Relaxed structures from a DFT study of In on B's site at the B core of the 30° Shockley partial in BAs (F-43m)

They can include metastable forms and reference structures, such as a clean host or a free molecule. Learned potentials proposed many of the starting structures, and made any amorphous part.

The defect in the dipole's cell (As288B287In, charge -2), relaxed in r2SCAN:
576
Lattice="18.0959 -16.6167 0.8433 17.1672 16.6167 -0.6945 0 0 13.5337" pbc="T T T"
As 10.554 7.942 -0.273
B 12.533 8.625 -0.171
B 24.259 8.649 -0.207
As 12.556 10.709 -0.151
B 14.581 3.098 -0.058
As 14.531 5.168 -0.116
As 20.4 5.18 -0.092
B 16.485 5.862 -0.092
B 22.337 5.881 -0.135
As 16.469 7.933 -0.105
As 22.321 7.943 -0.144
B 18.423 8.625 -0.099
As 18.433 10.697 -0.075
B 14.531 11.392 -0.084
B 20.384 11.387 -0.093
As 18.511 2.412 -0.022
B 20.444 3.111 -0.047
As 14.579 13.469 -0.013
As 20.414 13.46 -0.038
B 16.549 14.165 0.01
B 12.804 0.326 0.083
B 18.598 0.34 0.062
B 22.629 -2.409 0.207
As 10.901 -0.382 0.153
As 26.329 -3.132 0.303
B 10.94 -2.467 0.255
B 9.057 -5.295 0.405
B 26.61 -5.197 0.435
As 9.047 -3.269 0.398
As 7.093 -5.924 0.503
B 5.187 -2.466 0.611
As 5.234 -0.364 0.738
In 28.614 -2.355 0.757
B 3.339 0.347 0.822
As 34.759 -0.355 0.979
B 32.849 0.354 1.03
As 3.546 2.429 1.006
B 5.557 3.099 1.083
As 5.594 5.178 1.155
As 28.895 0.016 1.252
B 29.117 3.21 1.315
As 29.141 5.254 1.336
B 7.582 5.844 1.317
B 9.566 8.658 1.381
As 9.648 2.352 1.497
As 27.154 2.597 1.516
As 11.566 5.161 1.492
As 23.322 5.2 1.544
B 25.249 5.926 1.451
As 13.523 7.931 1.54
As 25.24 7.971 1.454
As 21.434 2.423 1.645
B 11.609 3.082 1.562
B 23.358 3.132 1.584
As 17.474 5.173 1.609
B 13.533 5.856 1.555
B 19.419 5.866 1.6
As 19.401 7.934 1.589
B 15.487 8.624 1.583
B 21.346 8.626 1.56
As 15.503 10.7 1.61
As 21.348 10.689 1.579
B 17.465 11.393 1.628
As 25.406 -0.284 1.742
B 21.528 0.35 1.725
As 15.581 2.407 1.658
B 17.523 3.103 1.657
As 17.509 13.468 1.691
B 19.463 14.164 1.679
As 8.076 -0.57 1.82
As 13.773 -0.361 1.794
As 19.597 -0.349 1.759
B 9.898 0.303 1.819
B 15.694 0.337 1.763
As 15.787 -14.165 1.862
B 17.747 -13.472 1.85
As 17.796 -11.399 1.91
B 19.758 -10.714 1.925
As 19.773 -8.64 1.949
B 15.867 -7.939 1.948
As 15.848 -5.873 1.934
B 17.793 -5.184 1.921
As 11.918 -3.141 1.944
As 17.744 -3.114 1.87
B 13.844 -2.434 1.88
B 19.685 -2.421 1.866
B 13.919 -10.685 1.965
As 13.92 -8.626 1.981
B 21.737 -7.957 1.99
As 21.724 -5.878 1.971
B 11.951 -5.208 1.987
B 23.685 -5.18 2.029
As 23.604 -3.093 1.979
B 25.534 -2.363 2.005
As 25.69 -8.674 2.133
B 10.03 -7.982 2.076
As 10.024 -5.942 2.078
B 8.079 -2.578 2.094
As 27.674 -5.854 2.196
B 6.122 -5.243 2.22
B 27.139 0.664 2.205
As 6.135 -3.189 2.259
B 29.698 -5.248 2.415
B 6.312 0.306 2.422
As 2.376 -0.358 2.5
B 0.46 0.348 2.55
B 31.789 -2.443 2.583
As 29.875 -3.205 2.686
As 31.91 -0.342 2.72
As 6.558 2.37 2.771
B 30.066 0.439 2.851
As 30.098 2.518 2.971
B 8.584 3.017 3.094
As 8.579 5.124 3.054
B 10.555 5.844 3.147
B 28.166 5.944 3.051
As 10.557 7.94 3.114
B 26.193 3.334 3.17
As 26.199 5.327 3.153
B 22.344 5.879 3.248
As 22.325 7.942 3.239
B 12.543 8.599 3.232
B 24.267 8.638 3.177
As 12.629 2.395 3.301
As 24.323 2.469 3.284
B 14.579 3.097 3.325
B 20.45 3.109 3.336
As 14.531 5.168 3.268
As 20.405 5.178 3.291
B 16.485 5.862 3.291
As 16.471 7.933 3.279
B 18.425 8.626 3.284
As 12.564 10.668 3.261
As 18.437 10.698 3.308
B 14.536 11.389 3.311
B 20.388 11.392 3.289
As 20.426 13.465 3.342
B 18.611 0.341 3.445
B 24.361 0.372 3.383
As 18.515 2.412 3.361
As 14.628 13.472 3.408
B 16.58 14.166 3.421
As 18.703 -14.177 3.528
As 10.867 -0.379 3.534
As 16.678 -0.353 3.469
As 22.472 -0.333 3.455
B 12.779 0.325 3.462
B 20.681 -13.481 3.551
B 14.863 -13.434 3.589
As 14.889 -11.375 3.637
As 20.733 -11.408 3.616
B 16.836 -10.695 3.614
As 16.843 -8.629 3.635
B 18.795 -7.944 3.637
As 18.778 -5.874 3.623
B 14.866 -5.185 3.627
B 20.729 -5.185 3.643
As 14.82 -3.117 3.58
As 20.668 -3.113 3.592
B 10.934 -2.458 3.632
B 16.756 -2.424 3.551
B 22.6 -2.406 3.617
B 22.712 -10.731 3.678
As 22.731 -8.647 3.697
B 12.945 -7.939 3.686
As 12.927 -5.879 3.675
As 11.002 -8.631 3.756
B 24.706 -7.957 3.79
As 24.708 -5.859 3.753
B 9.053 -5.265 3.78
B 26.687 -5.141 3.842
As 9.035 -3.224 3.773
As 26.71 -3.036 3.775
As 7.099 -5.924 3.884
B 5.203 -2.46 3.991
B 27.222 0.601 4.017
As 5.29 -0.366 4.118
B 28.763 -2.388 4.201
B 3.373 0.341 4.189
As 34.761 -0.353 4.394
As 28.986 -0.296 4.435
B 32.841 0.357 4.445
As 3.558 2.423 4.385
B 5.568 3.09 4.462
As 5.601 5.174 4.535
As 27.211 2.545 4.736
B 29.132 3.229 4.674
As 29.142 5.264 4.714
B 7.585 5.846 4.697
B 9.567 8.655 4.769
As 9.645 2.347 4.882
B 11.603 3.08 4.947
As 11.566 5.157 4.877
As 23.318 5.206 4.939
B 13.536 5.845 4.945
B 25.244 5.942 4.873
As 13.529 7.915 4.929
As 25.236 7.986 4.867
B 21.347 8.629 4.942
As 25.521 -0.271 5.006
As 15.578 2.405 5.041
As 21.428 2.426 5.039
B 17.52 3.102 5.04
B 23.351 3.138 4.978
As 17.474 5.171 4.991
B 19.42 5.866 4.981
As 19.403 7.934 4.97
B 15.491 8.618 4.969
As 15.511 10.694 4.996
As 21.353 10.693 4.961
B 17.474 11.39 5.013
As 8.041 -0.54 5.112
B 15.68 0.336 5.144
B 21.511 0.353 5.134
As 17.536 13.465 5.082
B 19.485 14.164 5.067
B 17.752 -13.471 5.241
As 13.749 -0.359 5.179
As 19.587 -0.348 5.161
B 9.864 0.298 5.199
As 15.793 -14.165 5.256
As 17.799 -11.399 5.295
B 13.919 -10.681 5.346
B 19.762 -10.711 5.31
As 19.779 -8.636 5.332
B 15.866 -7.937 5.332
As 15.846 -5.872 5.319
B 17.791 -5.183 5.305
As 11.903 -3.131 5.33
As 17.738 -3.113 5.259
As 23.673 -3.08 5.33
B 13.831 -2.43 5.265
B 19.676 -2.42 5.257
As 13.921 -8.623 5.365
B 21.745 -7.949 5.372
As 21.737 -5.869 5.351
B 11.943 -5.198 5.373
B 23.703 -5.167 5.407
B 25.645 -2.342 5.36
As 25.695 -8.67 5.516
B 10.022 -7.959 5.469
As 10.011 -5.91 5.468
B 8.073 -2.525 5.478
As 27.677 -5.859 5.585
B 6.125 -5.234 5.601
As 6.146 -3.18 5.639
B 29.663 -5.197 5.766
B 6.342 0.307 5.843
As 29.7 -3.101 5.882
B 31.705 -2.43 5.929
As 2.413 -0.358 5.877
B 0.498 0.349 5.93
As 31.808 -0.336 6.119
B 29.855 0.394 6.215
As 6.556 2.371 6.159
As 30.032 2.477 6.333
As 8.578 5.126 6.436
B 28.171 5.927 6.431
B 8.576 3.021 6.474
B 26.266 3.133 6.526
As 26.239 5.216 6.521
B 10.555 5.842 6.53
As 10.557 7.938 6.494
B 22.337 5.886 6.633
As 22.322 7.95 6.624
B 12.535 8.619 6.594
B 24.259 8.665 6.565
As 12.553 10.705 6.614
B 24.508 0.384 6.735
As 12.621 2.391 6.687
As 18.508 2.413 6.746
As 24.347 2.447 6.656
B 14.576 3.088 6.71
B 20.442 3.114 6.72
As 14.532 5.155 6.652
As 20.4 5.182 6.675
B 16.486 5.857 6.675
As 16.475 7.929 6.662
B 18.429 8.623 6.668
As 18.443 10.695 6.692
B 14.53 11.393 6.682
B 20.394 11.391 6.673
As 20.441 13.464 6.727
As 22.555 -0.335 6.814
B 18.591 0.342 6.829
As 14.587 13.472 6.754
B 16.561 14.167 6.778
As 18.718 -14.177 6.909
B 20.691 -13.482 6.931
B 16.744 -2.424 6.933
As 10.816 -0.378 6.918
As 16.663 -0.353 6.851
B 12.748 0.322 6.859
B 14.828 -13.464 6.97
As 14.873 -11.392 7.019
As 20.739 -11.409 6.998
B 16.828 -10.706 6.997
As 16.84 -8.635 7.017
B 18.795 -7.946 7.019
As 18.781 -5.874 7.003
B 14.86 -5.186 7.009
B 20.737 -5.183 7.021
As 14.811 -3.118 6.962
As 20.692 -3.109 6.961
B 10.918 -2.447 7.022
B 22.648 -2.407 6.977
B 22.716 -10.731 7.058
As 10.996 -8.639 7.138
As 22.733 -8.647 7.078
B 12.939 -7.943 7.068
As 12.92 -5.88 7.057
As 24.707 -5.858 7.135
B 24.707 -7.957 7.172
B 9.037 -5.222 7.179
B 26.681 -5.135 7.224
As 9.006 -3.166 7.172
As 26.685 -3.019 7.169
As 7.092 -5.905 7.274
B 5.215 -2.462 7.379
B 28.709 -2.376 7.536
As 5.32 -0.374 7.508
B 3.398 0.338 7.576
As 34.77 -0.354 7.744
B 32.855 0.355 7.795
As 3.561 2.423 7.767
B 5.562 3.1 7.841
As 28.854 -0.295 7.935
As 5.599 5.178 7.917
B 29.113 3.192 8.074
As 29.137 5.241 8.098
B 7.583 5.844 8.08
B 9.566 8.65 8.148
B 25.249 5.925 8.219
As 25.239 7.975 8.223
As 9.623 2.34 8.261
As 27.18 2.527 8.265
B 11.591 3.072 8.33
As 11.561 5.151 8.259
As 23.321 5.201 8.31
B 13.532 5.842 8.317
As 13.527 7.913 8.294
B 15.489 8.619 8.346
B 21.345 8.628 8.329
As 21.35 10.69 8.349
As 15.576 2.404 8.427
As 21.432 2.424 8.41
B 17.519 3.101 8.425
B 23.357 3.134 8.35
As 17.473 5.171 8.377
B 19.418 5.866 8.368
As 19.401 7.933 8.357
As 15.508 10.696 8.37
B 17.471 11.391 8.39
As 17.53 13.467 8.446
B 19.481 14.164 8.439
As 19.594 -0.349 8.521
As 25.394 -0.294 8.513
B 15.678 0.335 8.53
B 21.524 0.352 8.488
As 15.794 -14.17 8.628
B 17.752 -13.473 8.615
As 17.737 -3.115 8.63
B 13.829 -2.43 8.649
B 19.676 -2.422 8.622
As 13.749 -0.36 8.56
B 9.79 0.292 8.583
As 17.798 -11.402 8.675
B 13.913 -10.692 8.73
B 19.761 -10.714 8.69
As 13.917 -8.63 8.745
As 19.777 -8.64 8.713
B 15.863 -7.942 8.713
As 15.844 -5.875 8.698
As 21.731 -5.876 8.732
B 17.79 -5.185 8.684
As 11.899 -3.13 8.71
As 23.653 -3.096 8.716
B 10.021 -7.96 8.843
B 21.741 -7.954 8.753
As 10.009 -5.91 8.845
B 11.941 -5.197 8.755
B 23.693 -5.177 8.79
B 25.61 -2.361 8.767
As 25.694 -8.672 8.898
B 8.055 -2.522 8.913
B 27.163 0.568 8.945
As 27.676 -5.866 8.96
B 6.121 -5.237 8.993
As 6.137 -3.185 9.036
B 29.666 -5.208 9.132
As 29.706 -3.118 9.174
B 6.266 0.322 9.223
B 31.72 -2.442 9.291
As 8.077 -0.534 9.308
As 2.4 -0.357 9.256
B 0.475 0.348 9.31
As 31.902 -0.354 9.47
As 6.534 2.379 9.541
B 30.024 0.35 9.56
As 30.081 2.457 9.703
As 8.573 5.121 9.821
B 28.164 5.937 9.805
B 8.567 3.015 9.858
B 26.207 3.289 9.917
As 26.205 5.296 9.906
B 10.55 5.838 9.913
As 10.554 7.933 9.874
B 24.266 8.636 9.945
As 24.321 2.461 10.045
As 14.528 5.165 10.035
B 22.342 5.878 10.015
As 16.469 7.932 10.045
As 22.324 7.94 10.007
B 12.54 8.593 9.96
As 12.564 10.658 9.97
B 24.348 0.37 10.148
As 12.621 2.389 10.069
As 18.515 2.412 10.127
B 14.573 3.095 10.093
B 20.449 3.108 10.102
As 20.404 5.178 10.058
B 16.483 5.86 10.058
B 18.423 8.625 10.051
As 18.435 10.697 10.074
B 14.533 11.387 10.062
B 20.386 11.39 10.057
As 14.621 13.471 10.117
As 20.421 13.463 10.112
B 16.578 14.165 10.147
As 16.678 -0.353 10.229
As 22.463 -0.338 10.214
B 12.77 0.32 10.245
B 18.611 0.341 10.208
As 18.708 -14.178 10.29
B 14.849 -13.461 10.346
B 20.685 -13.485 10.311
As 14.819 -3.119 10.342
As 20.661 -3.118 10.332
B 16.755 -2.425 10.313
B 22.59 -2.413 10.341
As 10.842 -0.378 10.306
As 14.879 -11.393 10.399
As 20.734 -11.412 10.38
B 16.83 -10.706 10.377
B 22.711 -10.733 10.441
As 16.839 -8.637 10.399
B 18.792 -7.95 10.4
B 12.942 -7.942 10.448
As 12.925 -5.881 10.436
As 18.774 -5.879 10.384
B 14.865 -5.187 10.39
B 20.725 -5.191 10.4
B 10.921 -2.456 10.41
As 22.728 -8.65 10.461
As 11 -8.636 10.511
As 24.701 -5.867 10.515
As 26.683 -3.046 10.538
B 24.702 -7.963 10.554
B 9.048 -5.262 10.572
B 26.678 -5.151 10.598
As 9.021 -3.22 10.564
As 7.096 -5.927 10.656
B 5.197 -2.461 10.764
B 28.746 -2.407 10.833
B 27.223 0.554 10.769
As 5.268 -0.365 10.889
B 3.364 0.342 10.972
As 34.756 -0.356 11.145
As 28.984 -0.325 11.201
B 32.831 0.352 11.202
As 3.549 2.426 11.155
B 5.552 3.104 11.225
As 5.592 5.179 11.303
B 29.129 3.211 11.411
As 27.212 2.511 11.498
As 29.14 5.251 11.463
B 7.579 5.842 11.463
B 9.562 8.648 11.531
As 9.627 2.341 11.649
As 11.56 5.153 11.643
B 25.248 5.926 11.627
As 25.24 7.971 11.625
B 11.597 3.071 11.714
B 23.352 3.133 11.741
As 23.319 5.2 11.702
B 13.529 5.851 11.707
B 19.418 5.865 11.749
As 13.521 7.927 11.685
As 19.399 7.933 11.738
B 15.486 8.621 11.732
B 21.344 8.624 11.71
As 21.345 10.686 11.731
As 25.496 -0.289 11.765
As 15.58 2.406 11.807
As 21.429 2.423 11.803
B 17.522 3.102 11.806
As 17.473 5.172 11.758
As 15.504 10.697 11.756
B 17.465 11.39 11.776
As 17.512 13.464 11.836
B 19.464 14.162 11.829
As 13.772 -0.362 11.937
As 19.587 -0.35 11.924
B 15.694 0.336 11.909
B 21.509 0.349 11.897
As 15.79 -14.17 12.015
B 17.749 -13.475 12.001
As 17.742 -3.116 12.019
B 13.841 -2.434 12.03
B 19.681 -2.423 12.013
B 9.831 0.292 12.002
As 17.795 -11.403 12.059
B 13.917 -10.688 12.107
B 19.757 -10.717 12.074
As 13.92 -8.629 12.126
As 19.772 -8.643 12.096
B 21.735 -7.961 12.136
B 15.865 -7.941 12.095
As 15.847 -5.875 12.082
As 21.721 -5.882 12.113
B 11.949 -5.208 12.138
B 17.792 -5.186 12.069
As 11.914 -3.139 12.09
As 23.591 -3.098 12.053
B 25.514 -2.372 12.06
B 10.029 -7.983 12.228
As 10.023 -5.943 12.228
B 23.678 -5.186 12.163
As 25.687 -8.678 12.282
As 27.667 -5.87 12.338
B 8.059 -2.573 12.3
B 6.117 -5.248 12.371
As 6.124 -3.196 12.417
As 29.838 -3.236 12.362
B 29.687 -5.271 12.475
B 31.752 -2.446 12.643
As 8.058 -0.564 12.603
As 2.384 -0.359 12.644
B 6.24 0.324 12.602
B 0.477 0.347 12.693
As 31.805 -0.34 12.881
As 6.532 2.385 12.925
B 29.875 0.448 12.974
As 30.048 2.517 13.078
B 8.572 3.021 13.243
As 8.574 5.127 13.205
B 28.177 5.913 13.19
B 26.26 3.137 13.286
As 26.239 5.215 13.279
B 10.553 5.844 13.297
As 24.345 2.444 13.421
B 24.506 0.382 13.501
As 12.632 2.395 13.45
As 16.674 -0.354 13.617
As 22.551 -0.337 13.581
As 18.706 -14.179 13.676
B 20.678 -13.483 13.698
B 14.839 -13.447 13.731
As 14.822 -3.121 13.727
As 20.682 -3.11 13.728
B 16.756 -2.425 13.699
As 14.878 -11.382 13.784
As 20.728 -11.414 13.765
B 16.83 -10.701 13.762
B 22.702 -10.742 13.827
As 22.714 -8.666 13.846
As 16.841 -8.632 13.784
B 12.944 -7.95 13.832
B 18.795 -7.946 13.785
As 12.928 -5.887 13.821
As 18.779 -5.875 13.77
B 14.867 -5.19 13.775
B 20.733 -5.186 13.788
As 11.003 -8.655 13.899
B 24.679 -7.991 13.94
As 24.664 -5.913 13.9
